{"formula": "CuSbSe", "sg": "#31", "case": "(100) surface plane, 9.6 Å thick film", "xc": "PBEsol", "DOS within ~0.2 eV of E_F [states/eV per atom]": 0.372}
{"formula": "Sc3In5", "sg": "#65", "case": "Al on the In site (AlIn) (site 3 of 3), substituted fraction x = 1/20", "xc": "r²SCAN", "DOS within ~0.4 eV of E_F [states/eV per atom]": 0.569}